Simulation summary

Sc2Se3 (Pnma); rVV10; bulk modulus B 72 GPa
LiGeP (R3m); PBEsol; bulk modulus B 44 GPa